Ti2Rh (space group I4/mmm, tetragonal) was studied in TM, where its DOS near E_F (about ±0.4 eV) equals 0.606 states/eV per atom.

HfZr2MoC4 (space group P-1, triclinic) was studied in DFT (PBEsol), where its DOS near E_F (about ±0.4 eV) equals 0.328 states/eV per atom.

Within hybrid DFT (HSE06), the point defect Sr_Ca in BaCaAu2 (space group P4/mmm, tetragonal) (substitution level 1/8) is found to have a DOS near E_F (about ±0.4 eV) of 0.578 states/eV per atom.

Au12ZnCu3 (space group Im-3m, cubic) was studied in SG4, where its DOS near E_F (about ±0.4 eV) equals 0.282 states/eV per atom and its mixing energy relative to Au3Cu and Au3Zn in the Pm-3m structure equals -3.026 meV/atom.

The point defect Au_Pd in Ti3PdAl2 (space group Cmmm, orthorhombic) (substitution level 1/6) was studied in HISS, where its DOS near E_F (about ±0.4 eV) equals 0.638 states/eV per atom.

Ti8AgAuGa6 (space group I4/mmm, tetragonal) was studied in DFT (PBEsol), where its DOS near E_F (about ±0.4 eV) equals 0.809 states/eV per atom and its mixing energy relative to Ti4AuGa3 and Ti4AgGa3 in the P4/mmm structure equals -4.621 meV/atom.

Within r2SCAN+SOC, the point defect Zn_Hf^{0} in HfTiIr2Co2Zn2 (space group P-4m2, tetragonal) (calculated in a cell of 32 atoms) (remark: doubtful: the average over energy may be far from the value at the Fermi level itself, and can even change the other way) is found to have a DOS near E_F (about ±0.4 eV) of 0.309 states/eV per atom.

Within DFT (PBEsol), a neutral Ba vacancy in BaIrP (space group P213) (48-atom cell) is found to have a DOS near E_F (about ±0.4 eV) of 0.381 states/eV per atom.

W substituting for Hf in Sc3HfPd4 (space group R-3m) (1 in 4) was studied in DFT (PBEsol), where its DOS near E_F (about ±0.4 eV) equals 0.793 states/eV per atom.

Within HSE12, the point defect Fe_W (next to 4 V and 4 W) in NbVW2 (space group F-43m, cubic) (6.25% Fe-doped) is found to have a DOS near E_F (about ±0.4 eV) of 0.594 states/eV per atom.

Within hybrid DFT (HSE06), the point defect Ca_Sr in SrPd4Ag (space group F-43m, cubic) (substitution level 1/4) is found to have a DOS near E_F (about ±0.4 eV) of 0.457 states/eV per atom.

Within hybrid DFT (HSE06), the point defect Mg_Sn (site 1 of 3) in Sn3Si11C2 (space group P3m1, trigonal) (substitution level 1/9) is found to have a DOS near E_F (about ±0.4 eV) of 0.070 states/eV per atom.

Within DFT (LDA), the point defect Ir_Co (site 3 of 3) in TaCo3 (space group I4/mmm, tetragonal) (substitution level 1/24) is found to have a DOS near E_F (about ±0.4 eV) of 1.279 states/eV per atom.

Within DFT (LDA), Mn substituting for Ni in Ni2Zr2Ge3 (space group P21/m) (1 in 8) is found to have a DOS near E_F (about ±0.4 eV) of 0.483 states/eV per atom.

BaLa2Se3 (space group P-3m1, trigonal) was studied in r2SCAN+SOC, where its DOS near E_F (about ±0.4 eV) equals 0.451 states/eV per atom.

Within r2SCAN+SOC, a neutral Ir vacancy in Zr4IrPt (space group P4/mcc) (24-atom cell) (remark: doubtful: the average over energy may be far from the value at the Fermi level itself, and can even change the other way) is found to have a DOS near E_F (about ±0.4 eV) of 1.154 states/eV per atom.

Within vdW-DF3-opt2, Zr2MoCu (space group Fm-3m, cubic) is found to have a DOS near E_F (about ±0.4 eV) of 0.733 states/eV per atom.

LaAu4Sb (space group F-43m, cubic) was studied in MS0 (remark: doubtful), where its DOS near E_F (about ±0.4 eV) equals 0.313 states/eV per atom.

Within hybrid DFT (HSE06), the point defect V_La^{0} in LaPdGa (space group P-6m2, hexagonal) (calculated in a cell of 36 atoms) is found to have a DOS near E_F (about ±0.4 eV) of 0.638 states/eV per atom.

Within DFT (PBEsol), the point defect V_W^{0} in WMoRh2 (space group Pmm2, orthorhombic) (calculated in a cell of 32 atoms) is found to have a DOS near E_F (about ±0.4 eV) of 0.849 states/eV per atom.

Within mBEEF, Cl substituting for O (site 3 of 3) in CaNb3O6 (space group Immm) (1 in 24) is found to have a DOS near E_F (about ±0.4 eV) of 0.292 states/eV per atom.

Within optPBE-vdW, Y2Zn3Ge (space group Fmmm, orthorhombic) is found to have a DOS near E_F (about ±0.4 eV) of 0.544 states/eV per atom.

YbNi2Si2 (space group I4/mmm) was studied in r2SCAN+SOC, where its DOS near E_F (about ±0.4 eV) equals 2.276 states/eV per atom.

Within DFT (PBEsol), Co substituting for Mg in AlB2-type MgB2 (space group P6/mmm) (1 in 8) is found to have a DOS near E_F (about ±0.4 eV) of 0.236 states/eV per atom.

The point defect Sn_Si in NiSiP2 (space group P3m1, trigonal) (11.1% Sn-doped) was studied in HISS (remark: doubtful: this method may have relaxed the cell to another structure than the given one), where its DOS near E_F (about ±0.4 eV) equals 0.168 states/eV per atom.

Within DFT (r2SCAN), Zr2Ti2Nb2Ni9 (space group P1, triclinic) is found to have a DOS near E_F (about ±0.4 eV) of 0.839 states/eV per atom and a mixing energy relative to Ti2Nb4Ni9 and Zr4Ti2Ni9 in the Cm structure of 6.955 meV/atom.

The point defect As_Se (site 1 of 2) in Ta2WSe2Te4 (space group P3m1, trigonal) (substitution level 1/8) was studied in r2SCAN+rVV10 (remark: doubtful: the cells may differ in a second way, such as a distortion that only some of them made, so their differences needn't come from the stated change), where its DOS near E_F (about ±0.4 eV) equals 0.543 states/eV per atom.

The point defect Ge_Rh in CsCl-type rhodium aluminide (substitution level 1/32) was studied in MS0, where its DOS near E_F (about ±0.4 eV) equals 0.296 states/eV per atom.

Within optB88-vdW, the point defect C_i^{0} in Sr2MgIr4Ge3 (space group P-4m2, tetragonal) (calculated in a cell of 30 atoms) is found to have a DOS near E_F (about ±0.4 eV) of 0.395 states/eV per atom.

HfPdNiAl (space group P63mc, hexagonal) was studied in hybrid DFT (HSE06), where its DOS near E_F (about ±0.4 eV) equals 0.422 states/eV per atom.

Hf2In (space group P21/m, monoclinic) was studied in r2SCAN+D3(BJ)+SOC, where its DOS near E_F (about ±0.4 eV) equals 0.702 states/eV per atom.

Within hybrid DFT (HSE06), Sn substituting for As (next to 1 Al and 3 Ga) in Ga5AlN3As3 (space group P31m) (1 in 9) is found to have a DOS near E_F (about ±0.4 eV) of 0.121 states/eV per atom.